DFT results

At the r²SCAN+rVV10 level, the band of the antisymmetric N-H stretch of NH2 bonded to Ge (one mode per cell) at the reacting site after the step NH3(g) → NH2* + H* (at the two atoms of one dimer (bare Ge and bare Ge)) on otherwise hydrogen-saturated 2×1 silicon (001) surface (lateral cell size 2.4 nm²) (remark: not checked against measurements; this method's intensities are noisy on Si and Ge, and weak ones by twofold or more; the product may have lower forms) shows an absolute IR intensity A per cell (E-field perpendicular to the surface) of 0.1 km/mol.
At the DFT (LDA) level, polar orthorhombic (Pca21) Hf0.5Zr0.5O2 with Lu on 12.5% of the cation sites and Ta on 12.5% of the cation sites (σ = 0, single SQS configuration, Hf12Zr12Lu4Ta4O64) (remark: not checked against measurements) shows a bulk modulus (Voigt–Reuss–Hill average) of 223 GPa and a G_VRH of 111 GPa.
According to HSE06 + transition-state theory with r²SCAN prefactors, interstitial H in a non-crystalline In-Ga-Zn mixed oxide (In:Ga:Zn = 1:1:2 by moles of metal) (number of atoms: 162, sample index: 7) (remark: a learned potential made the glass; the activation energy is too high, to judge by measurements; corrected for the glass's own relaxation) has an Arrhenius Ea of defect diffusivity D, charge +1, 100–400 °C of 1.29 eV and a base-10 logarithm of the diffusivity prefactor D0 in cm²/s in the +1 charge state, 100–400 °C of -0.9.
At the HSE06-D3(BJ)//r²SCAN+rVV10 level, the etch step (*O)2SiF2 + MeOH(g) → (*O)SiF2(OCH3) + *OH (MeOH breaking the Si-O back bond; once the site has reacted with 1 HF) on (101) surface of α-cristobalite SiO2 with a single-silanol density of 4.9 nm⁻² (periodic slab with a lateral area of 1.63 nm²) (remark: not checked against measurements) shows a ΔE_ads prior to reaction (< 0 when bound) of -0.79 eV, a ΔE (separated reactants → product) of -0.03 eV and a reaction energy from separated reactants to product at the most favorable site found of -0.23 eV.
According to harmonic transition-state theory on optB88-vdW//rev-vdW-DF2, bond cleavage in Ta(CH3O)(NH)* yielding Ta(CH3O)N* + H* on ε-TaN(10-11) terminated by N atoms (remark: the same calculation in rev-vdW-DF2 missed its lab check on barriers) has a log₁₀ of the forward rate constant kf (s⁻¹) at 200 °C of 5.6, a log₁₀ of the forward rate constant kf (s⁻¹) at 300 °C of 6.9, a log₁₀ of the forward rate constant kf (s⁻¹) at 400 °C of 7.8 and a base-10 logarithm of the per-site reverse rate constant in s⁻¹ at 300 °C and unit coverages of 0.0.
According to DD-PBE0, interstitial F in amorphous InGaZnO4 of low density (4.75 g/cm³) (at a site where it rests at charge -1 as a fluoride ion, with F bonded to Zn at 2.19 Å, In at 2.22 Å, Zn at 2.37 Å, Fermi level at the conduction band minimum, against ½F2) (remark: a learned potential made the glass; not checked against measurements; one site in one model) has a ΔEf (charge -1) of -4.04 eV.
At the DFT (PBEsol) level, wurtzite AlN with Zn on 16.7% of the cation sites and Si on 16.7% of the cation sites ((0001) film at -2% biaxial strain, one quasi-random Al32Zn8Si8N48 cell, single domain) (remark: the same calculation in r2SCAN+rVV10 missed its lab check) shows an effective thin-film piezoelectric coefficient d33,f (substrate-clamped, along the surface normal) of 2.28 pm/V.
At the DFT (r2SCAN) level, a Zn atom (bonded to 4 O; 3.89 Å from the defect) at an O vacancy (charge 0; the missing O was bonded to 2 In, 1 Ga and 1 Zn; nearest metals In at 1.6 Å, In at 2.0 Å, Zn at 2.5 Å, Ga at 2.8 Å and Zn at 3.6 Å) in non-crystalline In–Ga–Zn oxide with [In]:[Ga]:[Zn] = 5:1:3 (remark: such values missed their lab check; a learned potential made the glass) shows a nuclear quadrupole coupling constant C_Q of ⁶⁷Zn of 16.3 MHz and an asymmetry ηQ of the quadrupole coupling tensor of 0.83.
According to r²SCAN+rVV10, monoclinic P21/c ZrO2 co-doped with La (12.5%) and Ta (12.5%) on the cation sublattice (σ = 0, single SQS configuration, Zr24La4Ta4O64) (remark: not checked against measurements) has a bulk modulus (Voigt–Reuss–Hill average) of 132 GPa and a G_VRH of 81 GPa.
At the HSE06 on r²SCAN geometries level, heavily tantalum-doped β-Ga2O3 (C2/m) with dopants occupying 4.17% of the gallium sites (1.6×10²¹ atoms/cm³) (r2SCAN cell dimensions of the dopant-free crystal, periodic neutral dopants on 6-coordinate sites with O ligands, spin-orbit effects excluded) (remark: not checked against measurements) shows a computed EC − EV of the undoped host of 4.149 eV.
According to harmonic transition-state theory on RPBE//rev-vdW-DF2, the reaction CH3C(C)CH3* → CH3C(C)CH2* + H* on Mo/N-terminated β-Mo2N(001) has a log₁₀ of the forward rate constant kf (s⁻¹) at 200 °C of 4.0, a log₁₀ of the forward rate constant kf (s⁻¹) at 300 °C of 5.5, a log₁₀ of the forward rate constant kf (s⁻¹) at 400 °C of 6.5 and a base-10 logarithm of the per-site reverse rate constant in s⁻¹ at 300 °C and unit coverages of 6.1.
According to ωB97M-V//r²SCAN+rVV10, the reaction [C4H9O3P]H* + HfCl4 → [C4H9O3P]HfCl3* + HCl at a full inhibitor layer of butylphosphonic acid (bound by BuPO3H2 + OH* → PC4H10O3* + H2O; 5.4 per nm²) on amorphous Al2O3 with 7.2 OH per nm² (1.11 nm² cell) (remark: not checked against measurements; a product has no bond to the surface, and might desorb; one patch of a glass that a learned potential made; other bonds change too; the reference layer relaxed to a lower form; the slab has a lower form) has a reaction energy from the separated reactants to the separated products of 0.25 eV.
At the transition-state theory on r²SCAN+rVV10 level, the reaction O-H* + HfCl4 → O-HfCl3* + HCl at a full inhibitor layer of iodoethane (bound by EtI → C2H5* + I*; 1.7 per nm²) on amorphous HfO2 with 6.7 OH per nm² (1.19 nm² cell, gas at 10 Pa) (remark: not checked against measurements; one patch of a glass that a learned potential made; with estimated vibrations) shows an activation energy for reaction out of the adsorbed state from the Arrhenius equation at 250 °C of 1.19 eV, a log10 A (s⁻¹), reaction from the adsorbed state, 250 °C of 13.1, a log10[k(250 °C)/s⁻¹] for the adsorbed precursor state reacting of 1.6, a log10(k_rev/s⁻¹) at 250 °C of 9.7 and a log10 of the reactive sticking coefficient at 250 °C of -0.3.
At the r²SCAN+rVV10//rev-vdW-DF2 level, the reaction Mo((CH3)3CN)(N(CH3)2)* → Mo(N(CH3)2)* + (CH3)3CN* on Si-terminated Mo3Si(110) (remark: the same calculation in rev-vdW-DF2 missed its lab check; the barrier may be too low, as DFT didn't follow the whole path) shows an activation energy (Ea) relative to the adsorbed reactant state of 1.07 eV.
At the rev-vdW-DF2 level, Cl in place of one Al atom 4.4 Å below the Al/Ir-terminated IrAl(110) surface shows a height of the chlorine atom over the uppermost atoms of the pristine surface of -4.19 Å, a displacement Δr of Cl from its nominal lattice site of 0.21 Å, a minimum Cl–Ir interatomic distance of 2.43 Å, a partial charge on Cl from Bader analysis of -0.33 e and a maximum displacement of the host atoms of 0.09 Å.
According to HSE06 on r²SCAN geometries, an In atom (bonded to 5 O and 1 H; to 5 O without the defect; 2.44 Å from the defect) at interstitial H (charge -1; as H on metal; nearest metals In at 1.9 Å, In at 1.9 Å, In at 2.4 Å, Zn at 2.7 Å and In at 3.0 Å) in non-crystalline In–Ga–Zn oxide with [In]:[Ga]:[Zn] = 10:1:1 (remark: such values missed their lab check, which had only other elements; a learned potential made the glass; usually not the lowest form at this charge) has a ¹¹⁵In NQCC (C_Q) of 244 MHz.
According to rev-vdW-DF2, the O-transfer step from adsorbed CH2CO to the Rh(111) surface, CH2CO* → CH2C* + O* has a carbon-oxygen distance in the activated complex (bond being broken) of 1.86 Å, a magnitude of the imaginary vibrational wavenumber at the saddle point, slab kept rigid of 487 cm⁻¹, a total net Bader charge of the adsorbed species in the TS geometry of -0.76 e and a ZPE correction to the forward barrier of -0.06 eV.
According to LAK on r²SCAN geometries, an In atom (bonded to 5 O; 3.86 Å from the defect) at an O vacancy (charge +2; the missing O was bonded to 1 In, 1 Ga and 2 Zn; nearest metals Zn at 2.3 Å, Zn at 2.3 Å, Ga at 2.9 Å, Ga at 3.2 Å and In at 3.7 Å) in non-crystalline In–Ga–Zn oxide with [In]:[Ga]:[Zn] = 4:2:3 (remark: such values missed their lab check, which had only other elements; a learned potential made the glass; includes a lasting rearrangement of the glass) has a ¹¹⁵In NQCC (C_Q) of 244 MHz.
At the r²SCAN+rVV10 level, Cl2 adsorbed on chlorinated rutile TiO2(110), with 2.6 terminal Cl and 2.6 bridging Cl per nm² (coverage 0.87 per nm², intact) (remark: not checked against measurements; depends on the slab's thickness) shows an E_slab+ads − E_slab − E_ads,free of -0.86 eV.
At the r²SCAN+rVV10 level, a free-standing (011) film of 4 cation layers cut from polar orthorhombic (Pca21) Hf0.5Zr0.5O2 (polar axis c, Hf and Zr in alternate planes, with 1 × (F⁻ added on the positive face and O replaced by F on the negative face) per 37 Å² cell) (remark: not checked against measurements) shows a percentage change from bulk in the separation of cation layers 1 and 2 (labelled from the positively polarised face) of -23.8 %, a percentage change from bulk in the separation of cation layers 2 and 3 (labelled from the positively polarised face) of 14.4 % and a percentage change from bulk in the separation of cation layers 3 and 4 (labelled from the positively polarised face) of -12.7 %.
According to ωB97M-V//ωB97X-D3(BJ), the gas-phase dissociation GeMeCl3⁻ → GeCl3⁻ + CH3 (remark: not checked against measurements) has a ΔE of dissociation at 0 K of 0.73 eV.
According to r²SCAN-D4//rev-vdW-DF2, the reaction (1/2) Nb2Br10(cr) → NbBr5(g) (molecular solid, P-1, 1 f.u. per primitive cell) (remark: the same calculation in rev-vdW-DF2 missed its lab check on differences between like compounds) has an E_sub (no ZPE or thermal corrections) of 82.3 kJ mol⁻¹ and a ΔH_subl at T = 298 K of 77.4 kJ mol⁻¹.
According to r²SCAN+rVV10, Pca21-phase ZrO2 with silicon on 3.12% of its cation sites and charge-uncompensated vacancies on 3.12% of its O sites (cell relaxed to zero stress, single Zr31SiO62 SQS, all units switched together via the tetragonal structure) has a volume per cation at the transition state of 33.80 Å³ and a computed band gap Eg (at the transition state) of 1.33 eV.
According to CCSD(T)//ωB97X-D3(BJ), gaseous Mo(C2H4)(CO)2 (name: dicarbonyl(ethylene)molybdenum) (remark: not checked against measurements; a ground state's spin is unsure) has an adiabatic ionisation potential (AIP) of 7.29 eV.